First-principles data

When the (11-20) facet of rhombohedral Hf4C3N (R-3m) (8.1 Å thick) is calculated with DFT (PBE), the work function is 3.55 eV.
When the (110) surface of rock-salt ScS (Fm-3m) (9.1 Å film) is calculated with DFT (PBEsol), the work function is 3.11 eV.
When a film, in (001) orientation, of CdO (≈12 Å thick, Cd → Cu substitution at the outermost Cd sites) is calculated with revPBE, the work function is 5.64 eV.
We ran DFT (PBE) on the (110) surface of CoCuAl (F-43m) (7.7 Å film) and found that its work function is 4.20 eV.
We ran DFT (PBE) on the (11-20) surface of TaNbN2 (P-6m2) (8.8 Å film) and found that its work function is 3.83 eV.
We ran DFT (r2SCAN) on the (0 1 0) facet of orthorhombic LiSr2Ge3 (Pnnm) (5.9 Å thick) and found that its work function is 2.38 eV.
We ran rVV10 on the (11-20) surface of AlInN2 (R-3m) (4.6 Å film) and found that its work function is 4.67 eV.
We ran DFT (LDA) on an ultrathin sheet of monoclinic VSnS4 (C2/m) (layer count 1) (remark: doubtful: the cells may differ in a second way, such as a distortion that only some of them made, so their differences needn't come from the stated change) and found that its work function is 6.25 eV.
We ran DFT (PBEsol) on the (0001) facet of rhombohedral ordered Sn0.5Ge0.5 (R-3m) (14.1-Å-thick slab passivated with hydrogen) and found that its work function is 4.45 eV.
We ran DFT (PBEsol) on the (1 1 0) facet of tetragonal TaRu2Al (P4/mmm) (4.4 Å thick) and found that its work function is 4.73 eV.
We ran DFT (PBEsol) on the (10-10) facet of rhombohedral PtFe (R-3m) (3.9 Å thick) and found that its work function is 4.95 eV.
We ran DFT (PBEsol) on the (0 1 0) facet of monoclinic WMo2 (C2/m) (6.6 Å thick) and found that its work function is 4.84 eV.
We ran DFT (PBE) on the (0 1 0) facet of monoclinic Na2LiRh3O6 (C2/m) (4.7 Å thick) and found that its work function is 3.57 eV.
We ran DFT (LDA) on the (100) surface of TiPdAlAs (Pmn21) (5.4 Å film) (remark: doubtful) and found that its work function is 4.66 eV.
We ran DFT (PBEsol) on the (0 1 0) facet of orthorhombic Fe3Co2 (Fmmm) (7.9 Å thick) and found that its work function is 5.05 eV.
When the (1 0 0) facet of orthorhombic Ag3Al (Pmmn) (6.9 Å thick) is calculated with DFT (PBEsol), the work function is 4.71 eV.